First-principles data

PbAl2O4 [P21/m]
functional: HSE06
avg. NN distance at the Pb site (7 neighbors): 2.636 Å